Simulation summary

According to RPBE on r²SCAN+rVV10 geometries, single Sc atom on freestanding pristine monolayer WSe2 in the 1H phase (remark: not checked against measurements; assumes that the spin changes freely) has an energy barrier for passing through the monolayer from the landing site of 1.77 eV. According to RPBE on rev-vdW-DF2 geometries, single Hf atom on freestanding pristine monolayer TaS2 in the 1H phase (remark: not checked against measurements) has an energy barrier for passing through the monolayer from the landing site of 3.54 eV. According to HSE06+rVV10 on r²SCAN+rVV10 geometries, one Pt atom on free-standing monolayer 1H-MoS2 with a vacancy of one Mo and three of its S neighbours (cut from the upper face) (remark: not checked against measurements; a trap on the path costs more to leave; from below, a trap on the path costs more to leave; leaving the opening costs more; this method shows no barrier at that structure) has a penetration barrier from above, relative to the landing site of -0.02 eV. At the RPBE on r²SCAN+rVV10 geometries level, Ir adatom on a free-standing 1H-MoSe2 monolayer with two neighbouring V_Se2 column vacancies, top and bottom Se missing in each (remark: not checked against measurements; leaving the opening costs more) shows an energy barrier for passing through the monolayer from the landing site of 0.56 eV. According to r²SCAN+rVV10 on rev-vdW-DF2 geometries, single Ti atom on freestanding pristine monolayer TaS2 in the 1H phase (remark: not checked against measurements; noisy, as this method makes the sheet falsely magnetic) has an energy barrier for passing through the monolayer from the landing site of 3.84 eV. At the r²SCAN+rVV10 level, single Cu atom on free-standing monolayer 1H-MoTe2 with a single Mo vacancy (remark: not checked against measurements; the atom falls into the opening, which then holds it; leaving the opening costs more) shows an energy barrier for passing through the monolayer from the landing site of 0.00 eV. At the HSE06+rVV10 on r²SCAN+rVV10 geometries level, one Pt atom on free-standing graphene with a single C vacancy, at 6% biaxial tension (remark: not checked against measurements; leaving the opening costs more) shows an energy barrier for passing through the monolayer from the landing site of 1.02 eV. At the rev-vdW-DF2 on r²SCAN+rVV10 geometries level, lone Sb atom on a substrate-free pristine 1T-HfSe2 single layer (remark: not checked against measurements; may not be converged) shows an energy barrier for passing through the monolayer from the landing site of 2.36 eV. According to RPBE on r²SCAN+rVV10 geometries, one Ni atom adsorbed on 6% biaxially tensile-strained free-standing pristine graphene (remark: not checked against measurements) has an energy barrier for passing through the monolayer from the landing site of 3.45 eV. At the HSE06+rVV10 on r²SCAN+rVV10 geometries level, one Ti atom on free-standing pristine monolayer h-BN, at 2% biaxial tension (remark: not checked against measurements; assumes that the spin changes freely) shows an energy barrier for passing through the monolayer from the landing site of 5.11 eV. At the r²SCAN+rVV10 level, one K atom on substrate-free monolayer 1H-WS2 with an isolated O_S point defect in the top S sublayer (remark: not checked against measurements) shows a penetration barrier from above, relative to the landing site of 11.08 eV and a through-layer migration barrier for an atom landing on the lower face, relative to its landing site of 10.62 eV. According to r²SCAN+rVV10, one Ga atom on free-standing monolayer 1H-MoS2 with a vacancy of one Mo and three of its S neighbours (cut from the upper face) (remark: not checked against measurements; a trap on the path costs more to leave; from below, a trap on the path costs more to leave; leaving the opening costs more) has a penetration barrier from above, relative to the landing site of 0.22 eV and a through-layer migration barrier for an atom landing on the lower face, relative to its landing site of 0.21 eV.